We ran r2SCAN on an O atom (bonded to 1 In and 2 Ga; 3.29 Å from the defect) at interstitial H (charge -1; as a hydroxyl; nearest metals In at 2.6 Å, In at 2.6 Å, Ga at 2.7 Å, In at 2.7 Å and Ga at 3.0 Å) in amorphous phase of In-Ga-Zn-O with 3:2:1 cation stoichiometry (remark: such values missed their lab check; a learned potential made the glass; it may ionize in a larger cell; metals trap two of the electrons, and in HSE06 such forms are almost never as stable as charge +1) and found that its C_Q(¹⁷O) is 5.05 MHz and its ηQ is 0.54.
When an O atom (bonded to 1 In and 3 Ga; to 3 Ga without the defect; 3.55 Å from the defect) at an O vacancy (charge 0; the missing O was bonded to 1 In and 2 Ga; nearest metals Ga at 1.7 Å, In at 1.8 Å, Ga at 2.4 Å, Ga at 3.4 Å and Ga at 3.4 Å) in amorphous indium gallium oxide with an atomic In:Ga ratio of 1:2 is calculated with HSE06 on r²SCAN geometries (remark: such values missed their lab check; a learned potential made the glass; it may ionize in a larger cell), the C_Q(¹⁷O) is 2.24 MHz.
When an O atom (bonded to 3 In and 1 Zn; 3.73 Å from the defect) at interstitial H (charge +1; as a hydroxyl; nearest metals Zn at 2.6 Å, In at 2.6 Å, Ga at 2.6 Å, In at 2.7 Å and Zn at 2.8 Å) in amorphous InGaZnO₄ (a-InGaZnO₄) is calculated with HSE06 on r²SCAN geometries (remark: such values missed their lab check; a learned potential made the glass; includes a lasting rearrangement of the glass), the C_Q(¹⁷O) is 1.63 MHz.
We ran LAK on r²SCAN geometries on an O atom (bonded to 2 Ga; to 2 Ga and 1 Zn without the defect; 1.56 Å from the defect) at interstitial H (charge +1; as a hydroxyl; nearest metals Ga at 2.3 Å, Ga at 2.4 Å, Zn at 2.5 Å, Zn at 2.6 Å and Ga at 3.1 Å) in amorphous phase of In-Ga-Zn-O with 1:4:1 cation stoichiometry (remark: such values missed their lab check; a learned potential made the glass) and found that its C_Q(¹⁷O) is -4.14 MHz.
We ran r2SCAN on an O atom (bonded to 2 Ga and 1 Zn; 2.36 Å from the defect) at an O vacancy holding two H (charge +2; as one H on metal and a hydroxyl; the missing O was bonded to 2 Ga and 1 Zn; nearest metals Ga at 1.7 Å, Ga at 1.9 Å, Zn at 2.3 Å, Zn at 2.7 Å and Ga at 3.4 Å) in amorphous gallium zinc oxide with an atomic Ga:Zn ratio of 1:1 (remark: such values missed their lab check; a learned potential made the glass) and found that its C_Q(¹⁷O) is 4.57 MHz and its ηQ is 0.30.
When an O atom (bonded to 3 In and 1 Zn at 2.06 to 2.30 Å) in amorphous phase of In-Ga-Zn-O with 2:3:1 cation stoichiometry (quenched sample no. 8, free of defects) is calculated with r2SCAN (remark: such values missed their lab check; a learned potential made the glass), the C_Q(¹⁷O) is -2.43 MHz and the ηQ is 0.66.